First-principles data

When YLuCl2F4 (space group I4/mmm) is calculated with PET-MAD-S 1.6 (machine-learned potential) (remark: doubtful: the cell and its end members may not have kept one structure), the ΔH_mix relative to YLuF6 (Fm-3m) and YLuCl6 (Fm-3m) is -29.34 meV/atom.